| crystal | symmetry | system | theory | remark | result |
|---|---|---|---|---|---|
| amorphous SiO₂ film surface with an areal OH density of 4.1/nm² | - | reaction O-[C3H9Si]* + AlMe3 → O-AlMe2* + [C3H9Si]Me (AlMe3 = trimethylaluminium) at a full inhibitor layer of (dimethylamino)trimethylsilane (bound by SiMe3(NMe2) + H* → SiC3H9* + C2H7N; 2.8 per nm²), 1.45 nm² cell, gas at 10 Pa | transition-state theory on ωB97M-V//r²SCAN+rVV10 | not checked against measurements; one patch of a glass that a learned potential made; the slab has a lower form; with estimated vibrations | log10 of the rate constant of the reaction from the adsorbed state in s⁻¹ (250 °C) -8.0 |
| bare α-Al2O3(0001) | - | ordered monolayer of the phosphonic acid C2H7O3P (R-PO(OH)2 → RPO3H* + H*, R = ethyl, H* on a surface anion), 2.56 molecules per nm², 1 per cell | rev-vdW-DF2 | this kind of calculation missed its lab check; protons moved, so the layer isn't quite the equation's product; includes a rearrangement of the surface | monolayer thickness (from the uncoated surface's top atom to the molecules', not counting H) 5.3 Å |
| Ge(100)-(2×1):H with one H per dimer atom | - | etch step (*Ge)2(*GeH)GeF + HF(g) + NH3(g) → (*Ge)2GeF2 + *GeH2 + NH3(g) (HF breaking the Ge-Ge dimer bond, with NH3 as the proton's relay), 1.28 nm² cell | transition-state theory on rev-vdW-DF2//r²SCAN+rVV10 | r2SCAN+rVV10 missed its lab check on barriers | log10 of the rate constant of crossing the barrier in s⁻¹ (from the adsorbed state, 25 °C) 0.5; log10 of the rate constant of crossing the barrier in s⁻¹ (from the adsorbed state, 250 °C) 5.5; log10 of the rate constant of crossing the barrier in s⁻¹ (from the adsorbed state, 600 °C) 8.2 |
| monoclinic (P21/c) ZrO2 with La on 12.5% of the cation sites and Nb on 12.5% of the cation sites | - | stress-free, one quasi-random Zr24La4Nb4O64 cell | r²SCAN+rVV10 | not checked against measurements | shortest edge of the pseudocubic cell 5.169 Å; middle edge of the pseudocubic cell 5.287 Å; longest edge of the pseudocubic cell 5.301 Å |
| a free-standing (110) film of 7 cation layers cut from monoclinic (P21/c) Hf0.5Zr0.5O2 | - | Hf and Zr in alternate planes, bare | LDA on r²SCAN+rVV10 geometries | not checked against measurements | surface energy (mean of both faces) 1.9 J/m2; energy relative to the bulk monoclinic (P21/c) phase 636.2 meV per cation; energy of the crystal that it was cut from relative to the bulk monoclinic (P21/c) phase 0.3 meV per cation; magnitude of the difference between its faces' vacuum levels 0.12 eV |
| diamond cubic Si | Fd-3m | interstitial W, charge +1, spin 1/2, about C3v symmetry, nucleus: Si with 4 Si at 2.34 to 2.47 Å and 1 W at 2.44 Å, 2.44 Å from the atom with the most spin, mean of 3 alike | r²SCAN on HSE06 geometries | sensitive to the k-mesh; the isotropic part lacks core polarization | isotropic ²⁹Si hyperfine coupling a 2.54 MHz; axial ²⁹Si hyperfine coupling b (A∥ = a + 2b) -1.32 MHz |
| low-density non-crystalline InGaZnO₄ (mass density 5.24 g/cm³) | - | Zn atom (bonded to 4 O; 3.29 Å from the defect) at an O vacancy (charge 0; the missing O was bonded to 2 Ga and 2 Zn; nearest metals Ga at 1.5 Å, Ga at 1.6 Å, Zn at 2.5 Å, Zn at 3.3 Å and Zn at 3.6 Å) | r²SCAN | such values missed their lab check; a learned potential made the glass | quadrupole coupling C_Q of ⁶⁷Zn 41.3 MHz; field-gradient asymmetry η 0.87 |
| Be-doped, O-deficient tetragonal ZrO₂ (P42/nmc) with Be on 9.38% of cation sites and compensating vacancies on 4.69% of O sites | - | stress-free, one quasi-random Zr29Be3O61 cell | r²SCAN+rVV10 | not checked against measurements; the tetragonal cell is distorted, and is tetragonal only on average | mean optical permittivity 4.80 |
| copper adatom on molybdenum (100) | - | - | PBEsol | - | distance to the nearest Mo atom (at the easiest hop's saddle) 2.49 Å; height above the clean surface's outermost atom (at the easiest hop's saddle) 1.75 Å; Bader charge (at the easiest hop's saddle) -0.28 e; magnitude of its Hirshfeld spin moment (at the easiest hop's saddle) 0.00 μB |
| reaction BFCl₂(g) + e⁻ → BFCl⁻(g) + Cl(g) | - | - | ωB97M-V//ωB97X-D3(BJ) | not checked against measurements | thermochemical threshold energy at 0 K 3.78 eV |
| Cu | Fm-3m | Mg-Cl pair (Mg on Cu's site and Cl on Cu's site), 108-site supercell, 2.51 Å apart, on lattice sites 2.53 Å apart, sharing 4 host neighbours | r²SCAN | - | shortest Cl-Cu distance 2.56 Å; displacement of Cl off the lattice site 0.06 Å |
| amorphous Ta₂O₅ film surface with an areal OH density of 4.7/nm² | - | MoCl5 adsorbed on a full inhibitor layer of acetic acid (bound by AcOH + OH* → C2H3O2* + H2O; 3.9 per nm²), 1.27 nm² cell | HSE06-D3(BJ)//r²SCAN+rVV10 | not checked against measurements; one patch of a glass that a learned potential made; the slab has a lower form | molecular adsorption energy (negative if bound) -1.54 eV |
| the gas-phase reaction CrF2 → CrF + F | - | - | a collision-limit estimate on ωB97M-V//PBE0-D3(BJ) | not checked against measurements | log10 of an upper bound on the high-pressure rate constant in s⁻¹ (200 °C) -38.9; log10 of an upper bound on the high-pressure rate constant in s⁻¹ (300 °C) -29.3; log10 of an upper bound on the high-pressure rate constant in s⁻¹ (400 °C) -22.6 |
| the reaction CH2CH2CHC* → CHCH2CHC* + H* on Rh(211) | - | - | harmonic transition-state theory on r²SCAN+rVV10//rev-vdW-DF2 | the same calculation in rev-vdW-DF2 missed its lab check on barriers; the slab's lower magnetic state isn't used | log10 of the forward rate constant in s⁻¹ (200 °C) 9.3; log10 of the forward rate constant in s⁻¹ (300 °C) 9.9; log10 of the forward rate constant in s⁻¹ (400 °C) 10.4; log10 of the backward rate constant in s⁻¹ (300 °C, per site at unit coverages) 7.5 |
| dissociation of adsorbed SiH₂F₂ into adsorbed SiH₂F and adsorbed F on the Si-terminated (021) surface of C49-TiSi₂ (indexed with a < c < b) | - | - | harmonic transition-state theory on r²SCAN+rVV10//rev-vdW-DF2 | the same calculation in rev-vdW-DF2 missed its lab check on barriers | log10 of the forward rate constant in s⁻¹ (200 °C) 4.8; log10 of the forward rate constant in s⁻¹ (300 °C) 6.0; log10 of the forward rate constant in s⁻¹ (400 °C) 6.9; log10 of the backward rate constant in s⁻¹ (300 °C, per site at unit coverages) 0.1; log10 of the reaction probability per collision from the gas (300 °C) -8.0 |
| β phase of the clean GaAs(001)-c(4×4) surface | - | reaction H2(g) → H* + H* (dissociative adsorption) at the two atoms of one dimer (bare As and bare As), the dimer is the middle one of its block, 1.28 nm² cell | r²SCAN+rVV10 | - | zero-point correction to the activation barrier (from the adsorbed state) -0.03 eV; zero-point correction to the transition-state energy (relative to the separated reactants) 0.02 eV; zero-point correction to the adsorption energy before reaction 0.05 eV |
| H₃PO₄-mediated B–N bond hydrolysis in B(OH)₂–NHSiH₃ (SiBN cluster model) in water | - | 3 further explicit waters, etchant at 1 mol/L, associative path | r²SCAN-D4/SMD//B3LYP-D4 | this method missed its lab check | Gibbs energy of the reactant complex relative to the separated reactants (25 °C) 16.0 kJ/mol; Gibbs energy of the first transition state relative to the separated reactants (B-O forms, 25 °C) 58.4 kJ/mol; Gibbs energy of the first intermediate relative to the separated reactants (adduct, 25 °C) 23.0 kJ/mol; Gibbs energy of the second intermediate relative to the separated reactants (adduct, 25 °C) 12.8 kJ/mol; Gibbs energy of the third transition state relative to the separated reactants (B-N breaks, 25 °C) 23.3 kJ/mol; Gibbs energy of the product complex relative to the separated reactants (25 °C) -25.3 kJ/mol |
| ligand-exchange equilibrium [Zr(OH)₄(H₂O)₂] + C₆H₈O₇ ⇌ [Zr(C₆H₅O₇)(OH)(H₂O)₄] + H₂O in water | - | ligand, in any protonation state: citrate | ωB97M-V/C-PCM//B3LYP-D4 with no outer waters | not checked against measurements, and ωB97M-V/SMD's mean absolute error on binding constants is 8.1 log units | log10 of the equilibrium constant at 25 °C 10.6 |
| HfO₂ (amorphous, initially bare) after 2-for-1 substitution of Cl for O at 7.5 O sites per square nanometer | - | 1.20 nm² cell | r²SCAN+rVV10 | a rebuilt layer, which a real surface needn't reach; one patch of a glass that a learned potential made; the slab may be too thin | number of broken back bonds in the cell 5 |
| O vacancy in amorphous In–Ga–Zn–O with a cation ratio In:Ga:Zn of 5:1:3 | - | mean over O sites bonded to 3 In | r²SCAN | a learned potential made the glass; not checked against measurements | energy relative to the average O site (charge +2) -0.17 eV |
| 4H-SiC | - | fluorine-chlorine pair (Fᵢ–Cl(C)), in its lowest form at each charge | HSE06 | not checked against measurements | change in formation energy at a hydrostatic volume change of -1.5% (charge +2, Fermi level at the valence band top) 384 meV; change in formation energy at a hydrostatic volume change of +1.5% (charge +2, Fermi level at the valence band top) -374 meV; change in formation energy at -2% biaxial strain in the (001) plane (charge +2, Fermi level at the valence band top) 1085 meV; change in formation energy at +2% biaxial strain in the (001) plane (charge +2, Fermi level at the valence band top) -749 meV; change in formation energy at -1% strain under uniaxial stress along [100] in the most favourable orientation (charge +2, Fermi level at the valence band top) 280 meV; change in formation energy at +1% strain under uniaxial stress along [100] in the most favourable orientation (charge +2, Fermi level at the valence band top) -139 meV |
| clean (0001) surface of ruthenium | - | reaction Hf(NO3)4 → HfN4O12* (with its ring open) at a full inhibitor layer of acetic acid (bound by AcOH → C2H3O2* + ½ H2; 7.6 per nm²), 1.57 nm² cell, gas at 10 Pa | transition-state theory on optB88-vdW//r²SCAN+rVV10 | not checked against measurements; a product has no bond to the surface, and might desorb; an inhibitor lifts off the surface, over an unknown barrier; includes a rearrangement of the surface; the adsorbed precursor is ionized, so this holds only at about one per cell; the inhibitors move aside, over an unknown barrier; with estimated vibrations | log10 of the net rate per site in s⁻¹, ignoring competing reactions (150 °C) 4.0; log10 of the net rate per site in s⁻¹, ignoring competing reactions (250 °C) 3.4; log10 of the net rate per site in s⁻¹, ignoring competing reactions (350 °C) 2.6 |
| pair of neutral Rb and Ir atoms in vacuum | - | lowest electronic state found, relative to the separate atoms | scalar-relativistic r²SCAN | not checked against measurements; lacks spin-orbit coupling, which matters here | interaction energy (1.1 Å apart) 142.0 eV; interaction energy (1.2 Å apart) 88.98 eV; interaction energy (1.3 Å apart) 55.79 eV; interaction energy (1.4 Å apart) 34.67 eV; interaction energy (1.5 Å apart) 21.14 eV; interaction energy (1.6 Å apart) 12.51 eV |
| C_Si–H complex near the interface between SiO₂ and the polar faces of 4H-SiC | - | 0.8 Å into the 4H-SiC from interface 1, the Si face, (0001), of 4H-SiC against SiO2 | HSE06 | one site in one model; the passivant doesn't stay bonded at the defect; its depth differs with its charge | net spin moment (charge state +3) 0.00 μB |
| Mo substituting for one Ir atom at a depth of 3.5 Å in Si-terminated IrSi(011) | - | axes b < a < c | rev-vdW-DF2 | this method missed its lab check on pure metals | substitution energy (Mo taken from solid Mo, Ir returned to solid Ir) 1.28 eV |
| reaction Pt(acac)2(g) + H2(g) → Pt(s) + 2 CH3C(O)CHCCH2(g) + 2 H2O(g) | - | acac: acetylacetonate | CCSD(T) with measured sublimation enthalpies | - | reaction enthalpy at 298 K 1.67 eV |
| vapor-phase AlF(NH₂)₂ splitting into neutral AlF(NH₂) and NH₂ fragments | - | - | r²SCAN-D4//ωB97X-D3(BJ) | not checked against measurements | bond dissociation energy at 0 K 4.34 eV |
| gas-phase reaction HfCl(OiPr)3 → Hf(OiPr)3 + Cl | - | - | PBE0-D3(BJ) | - | Hf-Cl distance to the leaving ligand in the reactant 2.375 Å; total Wiberg-Mayer bond order to the leaving ligand 0.87; relaxed force constant of the bond that breaks 210 N/m; Bader charge on the leaving ligand in the reactant -0.70 e; electronic dissociation energy to unrelaxed fragments 541 kJ/mol |
| gaseous PHMe2 | - | name: dimethylphosphine | ωB97M-V//ωB97X-D3(BJ) | not checked against measurements | adiabatic ionization energy 8.29 eV |
| a-Si₃N₄ slab terminated by NH₂ (4.3 nm⁻²) and NH (4.3 nm⁻²) | - | reaction N-H* + HfCp(OMe)3 → N-Hf(C5H5)(OMe)2* + MeOH (HfCp(OMe)3 = (cyclopentadienyl)trimethoxohafnium) at a full inhibitor layer of acetylacetone (enol) (bound by Hacac + NH2* → C5H7O2* + NH3; 3.4 per nm²), less one molecule per cell,, 1.16 nm² cell, gas at 10 Pa | transition-state theory on r²SCAN+rVV10 | not checked against measurements; its edge-sharing tetrahedra may be unusually reactive; one patch of a glass that a learned potential made; the slab has a lower form; with estimated vibrations | log10 of the net rate per site in s⁻¹, ignoring competing reactions (150 °C) -17.0; log10 of the net rate per site in s⁻¹, ignoring competing reactions (250 °C) -14.9; log10 of the net rate per site in s⁻¹, ignoring competing reactions (350 °C) -13.5 |
| clean (0001) surface of cobalt | - | reaction [C2H5O]* + HfCl4 → Cl* + [C2H5O]HfCl3 at a full inhibitor layer of ethanol (bound by EtOH → C2H5O* + ½ H2; 5.4 per nm²), less one molecule per cell,, 1.47 nm² cell, gas at 10 Pa | transition-state theory on optB88-vdW//r²SCAN+rVV10 | not checked against measurements; from a constrained structure, not a true saddle; other bonds change too; the reference layer relaxed to a lower form; the top may be a constrained point on the way into the layer; with estimated vibrations | log10 of the net rate per site in s⁻¹, ignoring competing reactions (150 °C) 0.4; log10 of the net rate per site in s⁻¹, ignoring competing reactions (250 °C) 0.5; log10 of the net rate per site in s⁻¹, ignoring competing reactions (350 °C) 0.6 |
| pair of neutral La and Au atoms in vacuum | - | lowest electronic state found, the interaction energy over the bare nuclei's repulsion | scalar-relativistic r²SCAN | not checked against measurements; r2SCAN's free La atom has a configuration that isn't the lowest in CCSD(T) | screening function (1.2 Å apart) 0.00247; screening function (1.3 Å apart) 0.00169; screening function (1.4 Å apart) 0.00115; screening function (1.5 Å apart) 0.000777; screening function (1.6 Å apart) 0.000511; screening function (1.8 Å apart) 0.000191 |